HSE gives the In_Hf defect in polar orthorhombic HfO2 (Pca2_1, orthorhombic) (charge 0, spin 1/2, about C1 symmetry, nucleus: Hf with 7 O at 2.04 to 2.22 Å, 2.04 Å from the atom with the most spin) (remark: a lower, rearranged state exists; the electron may be partly the host's own) a local spin population from Voronoi analysis of -0.019 electrons, a local s-channel spin population (PAW-sphere projection) of -0.001 electrons, a p-orbital spin population in the atom's PAW sphere of -0.001 electrons and an integrated d spin density inside the atomic PAW sphere of -0.019 electrons.